Simulation summary

a shorted capacitor of tetragonal (P4mm) PbTiO3 (001) between NbO2-ended SrNbO3(001) electrodes, 17 cation planes thick, ending in PbO, cubic perovskite SrNbO3 strained to fit the film, started as one domain, polarity named as it started, planes counted from the interface that the polarization points away from by r2SCAN+rVV10 (remark: not checked against measurements; the film split into two opposed domains, so its polarization and field are only means; the relaxation didn't fully converge) => polar cation–anion off-centring along the film normal in cation layer 7 0.28 Å, polar cation–anion off-centring along the film normal in cation layer 8 0.15 Å, polar cation–anion off-centring along the film normal in cation layer 9 0.14 Å, polar cation–anion off-centring along the film normal in cation layer 10 0.03 Å, polar cation–anion off-centring along the film normal in cation layer 11 -0.07 Å, polar cation–anion off-centring along the film normal in cation layer 12 -0.10 Å
TiN/Al0.67Sc0.33N/TiN stack in short circuit ((0001)-oriented wurtzite film, Ti-terminated (111) electrodes), 8 cation planes thick, ordered alloy with zigzag chains of the rarer cation, rock-salt TiN strained to fit the film, single domain, with Si in place of all the outermost cations at its top interface, polarized toward the top interface, planes counted from the interface that the polarization points away from by r2SCAN+rVV10 (remark: not checked against measurements; the electrode is strained by up to 5.6%) => polar cation–anion off-centring along the film normal in cation layer 7 0.59 Å, polar cation–anion off-centring along the film normal in cation layer 8 0.73 Å
parallel-plate capacitor of wurtzite-type Al0.67Sc0.33N(0001) with both Pt(111) plates grounded, 8 cation planes thick, ordered alloy with zigzag chains of the rarer cation, fcc Pt strained to fit the film, single domain, with 1/3 F added for each outermost cation at its top interface, polarized away from the top interface, planes counted from the interface that the polarization points away from by r2SCAN+rVV10 (remark: not checked against measurements; an interface reacted) => polar cation–anion off-centring along the film normal in cation layer 7 0.51 Å, polar cation–anion off-centring along the film normal in cation layer 8 0.56 Å
parallel-plate capacitor of wurtzite-type Al0.67Sc0.33N(0001) with both Al(111) plates grounded, 8 cation planes thick, ordered alloy with zigzag chains of the rarer cation, fcc Al strained to fit the film, abrupt single-domain model, polarized from bottom to top, with one N vacancy in the layer of cation plane 7 from the bottom, one per 55 Å², neutral cell, planes counted from the interface that the polarization points away from by r2SCAN+rVV10 (remark: not checked against measurements; an electrode reconstructed) => polar cation–anion off-centring along the film normal in cation layer 7 0.53 Å, polar cation–anion off-centring along the film normal in cation layer 8 0.62 Å
shorted metal/ZnO/metal structure ((0001)-oriented wurtzite film, Re(0001) electrodes), 8 cation planes thick, hcp Re strained to fit the film, single domain, planes counted from the interface that the polarization points away from by r2SCAN+rVV10 (remark: not checked against measurements; an interface reacted) => polar cation–anion off-centring along the film normal in cation layer 7 0.64 Å, polar cation–anion off-centring along the film normal in cation layer 8 0.70 Å
a shorted capacitor of tetragonal (P4mm) PbZr0.5Ti0.5O3 (001) between TiC(001) electrodes, 16 cation planes thick, ending in (Zr,Ti)O2 below and PbO above, ordered alloy, rock-salt TiC strained to fit the film, abrupt single-domain model, polarized toward the top interface, planes counted from the interface that the polarization points away from by r2SCAN+rVV10 (remark: not checked against measurements; the electrode is strained by up to 7.7%) => polar cation–anion off-centring along the film normal in cation layer 7 0.32 Å, polar cation–anion off-centring along the film normal in cation layer 8 0.42 Å, polar cation–anion off-centring along the film normal in cation layer 9 0.32 Å, polar cation–anion off-centring along the film normal in cation layer 10 0.42 Å, polar cation–anion off-centring along the film normal in cation layer 11 0.32 Å, polar cation–anion off-centring along the film normal in cation layer 12 0.42 Å